Computed values

formula & space group & case & functional & remark & Zr-91 spin-dipolar hyperfine constant A$_{dip}$ (A∥ = A$_{iso}$ + 2A_dip) [MHz] \\
\hline
HfZrO4 & Pc & C on O's site next to W on Hf's site, polar orthorhombic phase, Hf and Zr in alternate (001) planes, charge +1, spin 1/2, on the O site with 2 Hf and 1 Zr at a mean 2.11 Å, about C1 symmetry, nucleus: Zr with 6 O at 2.03 to 2.26 Å and 1 C at 2.36 Å, 2.36 Å from the atom with the most spin & r2SCAN on HSE06 geometries & hardly checked against measurements for such a metal; this charge is never the stable one; the isotropic part lacks core polarization; in a test radical the isotropic part was over 25% off the all-electron value & -0.50 \\
baddeleyite (ZrO$_{2}$) & - & N–Mg defect pair (NO–MgZr), charge +2, spin 1/2, on the O site with 3 Zr at a mean 2.09 Å, about C1 symmetry, nucleus: Zr with 6 O at 2.00 to 2.30 Å and 1 N at 2.63 Å, 2.63 Å from the atom with the most spin & DD-PBE0 on HSE06 geometries & the isotropic part lacks core polarization & -2.97 \\